At the r2SCAN+rVV10 level, Mo on W's site in free-standing monolayer WSe2 (2H) under 2% biaxial compression shows a most stable charge with Fermi level in mid gap of 0.00 e.
At the r2SCAN+rVV10 level, free-standing monolayer 2H-MoSe2 with C replacing Se next to a vacancy of Se in the opposite Se plane shows a most stable charge with Fermi level in mid gap of 0.00 e.
According to rev-vdW-DF2, an adatom of F on free-standing monolayer MoS2 (2H) under 4% biaxial tension has a most stable charge with Fermi level in mid gap of 0.00 e.